First-principles data

We ran r²SCAN+rVV10 with HSE06 band edges on trigonal Pr2O2Se(01-11) on tetragonal AlInP2(001) [zincblende (100)] (remark: 4f levels left out) and found that its valence band offset Ev(Pr2O2Se) − Ev(AlInP2) is -0.70 eV and its conduction band offset Ec(Pr2O2Se) − Ec(AlInP2) is 0.11 eV.
We ran r²SCAN+rVV10 on cubic InAs(110) on cubic CdSe(110), fit 2 (remark: this method missed its lab check) and found that its valence band offset Ev(InAs) − Ev(CdSe) is 0.77 eV and its conduction band offset Ec(InAs) − Ec(CdSe) is -0.11 eV.
We ran r²SCAN+rVV10 on F-43m ZnS(110) on P-4m2 Ga2AsP(100) [zincblende (110)] (remark: not checked against measurements) and found that its valence band offset Ev(ZnS) − Ev(Ga2AsP) is -1.13 eV and its conduction band offset Ec(ZnS) − Ec(Ga2AsP) is 0.19 eV.
When tetragonal CdSnP2(100) on tetragonal AlInAs2(001) [zincblende (100)], fit 3 is calculated with r²SCAN+rVV10 (remark: not checked against measurements), the valence band offset Ev(CdSnP2) − Ev(AlInAs2) is -0.12 eV and the conduction band offset Ec(CdSnP2) − Ec(AlInAs2) is -0.42 eV.
When cubic BAs(110) on tetragonal Pb2ZrTiO6(100) [perovskite (110)] is calculated with r²SCAN+rVV10 with HSE06 band edges, the valence band offset Ev(BAs) − Ev(Pb2ZrTiO6) is 1.97 eV.
When hexagonal LiO(0001) on cubic Li2O(111) is calculated with r²SCAN+rVV10 with HSE06 band edges, the valence band offset Ev(LiO) − Ev(Li2O) is -0.37 eV and the conduction band offset Ec(LiO) − Ec(Li2O) is -2.67 eV.
When cubic BP(111)A on SiC(111)B (F-43m), fit 3 is calculated with r²SCAN+rVV10 (remark: not checked against measurements), the valence band offset Ev(BP) − Ev(SiC) is 1.63 eV and the conduction band offset Ec(BP) − Ec(SiC) is 1.31 eV.
When cubic ZnSe(110) on tetragonal AgInS2(110) is calculated with r²SCAN+rVV10 with HSE06 band edges (remark: not checked against measurements), the valence band offset Ev(ZnSe) − Ev(AgInS2) is 0.08 eV and the conduction band offset Ec(ZnSe) − Ec(AgInS2) is 0.97 eV.
When Cm InGa3N4(010) [wurtzite (11-20)] on P-3m1 Pd3P2S8(0001) is calculated with r²SCAN+rVV10 with HSE06 band edges, the valence band offset Ev(InGa3N4) − Ev(Pd3P2S8) is 1.42 eV and the conduction band offset Ec(InGa3N4) − Ec(Pd3P2S8) is 1.08 eV.
We ran r²SCAN+rVV10 with HSE06 band edges on hexagonal Si3N4(10-10) on orthorhombic Bi2Al4O9(010) and found that its valence band offset Ev(Si3N4) − Ev(Bi2Al4O9) is 1.59 eV and its conduction band offset Ec(Si3N4) − Ec(Bi2Al4O9) is 3.52 eV.
We ran r²SCAN+rVV10 with HSE06 band edges on P-3m1 BaMg2As2(10-11) on P3m1 CuScS2(11-20) and found that its valence band offset Ev(BaMg2As2) − Ev(CuScS2) is 0.35 eV and its conduction band offset Ec(BaMg2As2) − Ec(CuScS2) is 0.08 eV.
When P2/c ScTaO4(010) on R-3c Ga2O3(10-11) is calculated with r²SCAN+rVV10 with HSE06 band edges, the valence band offset Ev(ScTaO4) − Ev(Ga2O3) is 0.41 eV and the conduction band offset Ec(ScTaO4) − Ec(Ga2O3) is 1.57 eV.
When trigonal CaZn2As2(10-11) on tetragonal BaTiO3(100) is calculated with r²SCAN+rVV10 with HSE06 band edges, the valence band offset Ev(CaZn2As2) − Ev(BaTiO3) is 3.42 eV and the conduction band offset Ec(CaZn2As2) − Ec(BaTiO3) is 1.35 eV.
When orthorhombic Au2O3(010) on cubic RbCaF3(110) is calculated with r²SCAN+rVV10 with HSE06 band edges, the valence band offset Ev(Au2O3) − Ev(RbCaF3) is 3.22 eV and the conduction band offset Ec(Au2O3) − Ec(RbCaF3) is -2.99 eV.
When tetragonal CdZnTe2(100) [zincblende (110)] on cubic InSb(110) is calculated with hybrid DFT (HSE06) (remark: not checked against measurements), the valence band offset Ev(CdZnTe2) − Ev(InSb) is -0.73 eV and the conduction band offset Ec(CdZnTe2) − Ec(InSb) is 0.72 eV.
When Fm-3m Rb2O(110) on Pa-3 PtAs2(110) is calculated with r²SCAN+rVV10 with HSE06 band edges, the valence band offset Ev(Rb2O) − Ev(PtAs2) is -0.81 eV and the conduction band offset Ec(Rb2O) − Ec(PtAs2) is 1.22 eV.